r²SCAN gives ReWMo2P4I4 (Pm, monoclinic) (remark: doubtful: it includes the strain energy of another functional's geometry) an energy relative to the composition-weighted average of WMoP2I2 and ReMoP2I2 in their Pmc21 forms of 0.313 meV per atom.